{"formula": "C17H15ClO3S", "sg": "P-1, triclinic", "xc": "r2SCAN+rVV10", "enthalpy of formation [eV per atom]": -0.2}
{"formula": "Ca2Pd2As", "sg": "Immm, orthorhombic", "xc": "DFT (r2SCAN)", "mean Bader effective charge QB of Ca [e]": 1.38, "mean Bader effective charge QB of Pd [e]": -0.92, "mean Bader effective charge QB of As [e]": -0.93}
{"formula": "ErCuAs2", "sg": "P4/nmm, tetragonal", "xc": "DFT (r2SCAN)", "mean Bader effective charge QB of Er [e]": 1.69, "mean Bader effective charge QB of Cu [e]": 0.11, "mean Bader effective charge QB of As [e]": -0.90}
{"formula": "chalcopyrite lithium indium diselenide", "sg": "I-42d, tetragonal", "xc": "r2SCAN+rVV10", "modulus of elasticity in shear [GPa]": 14.7, "Young's modulus [GPa]": 38.8, "Poisson's coefficient ν": 0.32, "ρ [g cm⁻³]": 4.49, "incompressibility K [GPa]": 35.7, "elastic anisotropy (universal index)": 1.2, "experiment": "LiInSe2 (orthorhombic, Pna21): density 4.47 g/cm³"}
{"formula": "Sr2AlRuO6", "sg": "Fm-3m, cubic", "xc": "DFT (r2SCAN)", "stiffness coefficient c11 [GPa]": 323, "stiffness coefficient c12 [GPa]": 117, "stiffness coefficient c44 [GPa]": 125}
{"formula": "RbMn5Se8", "sg": "C2/m", "xc": "DFT (r2SCAN)", "mean Bader effective charge QB of Rb [e]": 0.82, "mean Bader effective charge QB of Mn [e]": 1.19, "mean Bader effective charge QB of Se [e]": -0.85}
{"formula": "Mg2Rh3Ga", "sg": "Cmmm, orthorhombic", "xc": "DFT (r2SCAN)", "ε2 at 3 eV excluding the intraband (Drude) term": 10, "ε2 at 5 eV excluding the intraband (Drude) term": 5.4}
{"formula": "Sc8CP3Se3", "sg": "R-3m, rhombohedral", "xc": "DFT (r2SCAN)", "modulus of elasticity in shear [GPa]": 59.2, "Young's modulus [GPa]": 144, "Poisson's coefficient ν": 0.21, "ρ [g cm⁻³]": 3.88, "incompressibility K [GPa]": 83.9, "elastic anisotropy (universal index)": 0.28}
{"formula": "RhAl4", "sg": "C2/c", "xc": "DFT (r2SCAN)", "Rh–Al nearest-neighbor distance [Å]": 2.41, "shortest Al–Al bond length [Å]": 2.59}
{"formula": "V2NiPd", "sg": "P4/mmm, tetragonal", "xc": "DFT (r2SCAN)", "V–Ni nearest-neighbor distance [Å]": 2.56, "shortest Pd–Pd bond length [Å]": 2.63}
{"formula": "BaZnSnS4", "sg": "Fdd2, orthorhombic", "xc": "r2SCAN+rVV10", "electron band mass [m0]": 0.67}
{"formula": "GeOCl2", "sg": "Pnna", "xc": "r2SCAN+rVV10 shifted to the HSE06 gap", "refractive index at 589 nm for light polarized along a": 1.69, "refractive index along the b axis at 589 nm": 1.64, "refractive index along the c axis at 589 nm": 1.66}
{"formula": "TaAl", "sg": "Cmmm, orthorhombic", "xc": "DFT (r2SCAN)", "bulk modulus B [GPa]": 167}
{"formula": "TlHgNbBr6", "sg": "P-31c, trigonal", "xc": "r2SCAN+rVV10", "Vzz at the Tl nucleus [×10²¹ V/m²]": 5.93, "electric field gradient asymmetry η at the thallium nucleus": 0.00, "Vzz at the Nb nucleus [×10²¹ V/m²]": 1.56, "electric field gradient asymmetry η at the niobium nucleus": 0.00, "magnitude of the Nb quadrupole coupling constant [MHz]": 12.1, "highest nuclear quadrupole resonance frequency of niobium [MHz]": 2.01}
{"formula": "ScHf2Ni4Si4", "sg": "Immm, orthorhombic", "xc": "DFT (r2SCAN)", "modulus of elasticity in shear [GPa]": 113, "Young's modulus [GPa]": 279, "Poisson's coefficient ν": 0.23, "ρ [g cm⁻³]": 8.09, "incompressibility K [GPa]": 173, "elastic anisotropy (universal index)": 0.05}
{"formula": "Li3FeH7", "sg": "Cm, monoclinic", "xc": "r2SCAN shifted to the HSE06 gap", "long-wavelength index of refraction": 1.96, "clamped-ion dielectric permittivity ε(∞)": 3.83, "RI at 589 nm": 2.00, "long-wavelength Δn": 0.088, "birefringence (λ = 589 nm)": 0.092, "Abbe number Vd": 31}
{"formula": "SrAgAsO4", "sg": "Cmcm", "xc": "DFT (r2SCAN)", "Ag 4d electron count per atom (filled states)": 9.9, "band center ε_4d − E_VBM of occupied Ag states [eV]": -1.74, "As 4s electron count per atom (filled states)": 0.5, "band center ε_4s − E_VBM of occupied As states [eV]": -8.81, "As 4p electron count per atom (filled states)": 1.2, "band center ε_4p − E_VBM of occupied As states [eV]": -5.36}
{"formula": "Ac2MnSbS6", "sg": "P21/c, monoclinic", "xc": "DFT (r2SCAN)", "PDOS(EF) of manganese 3d orbitals per eV per atom of Mn": 0.15, "PDOS(EF) of actinium 6d orbitals per eV per atom of Ac": 0.021, "PDOS(EF) of actinium 5f orbitals per eV per atom of Ac": 0.013, "PDOS(EF) of antimony 5s orbitals per eV per atom of Sb": 0.17, "PDOS(EF) of antimony 5p orbitals per eV per atom of Sb": 0.012, "PDOS(EF) of sulfur 3p orbitals per eV per atom of S": 0.13}
{"formula": "BaPb2(BO3)2", "sg": "P-3, trigonal", "xc": "r2SCAN+rVV10 shifted to the HSE06 gap", "ordinary-ray index of refraction at a wavelength of 589 nm": 1.91, "refractive index along the c axis at 589 nm": 1.84}
{"formula": "Cs2SrGeCl6", "sg": "Fm-3m, cubic", "xc": "r2SCAN+rVV10", "electron band mass [m0]": 0.68}
{"formula": "HfMo2Be9", "sg": "R-3m, rhombohedral", "xc": "DFT (r2SCAN)", "reflectivity for light of wavelength 450 nm [%]": 56, "reflectivity for light of wavelength 550 nm [%]": 58, "reflectivity for light of wavelength 633 nm [%]": 60, "reflectivity for light of wavelength 650 nm [%]": 60}
{"formula": "Ti5Co6Ni", "sg": "Immm, orthorhombic", "xc": "DFT (r2SCAN)", "bulk modulus B [GPa]": 162}
{"formula": "K2Pt(CN)6", "sg": "P-31m", "xc": "DFT (r2SCAN)", "enthalpy of formation [eV per atom]": 0.0}
{"formula": "Mg6PtAg", "sg": "R-3m, rhombohedral", "xc": "DFT (r2SCAN)", "intraband plasma frequency [eV]": 6.92, "RMS Fermi velocity [×10⁵ m/s]": 10.9, "figure of merit ρ0λ [×10⁻¹⁶ Ω m²]": 11.4, "minimum plasma energy ħω_p [eV]": 6.70, "ħω_p (max) [eV]": 7.03, "figure of merit ρλ along the optimal transport axis [×10⁻¹⁶ Ω m²]": 11.0}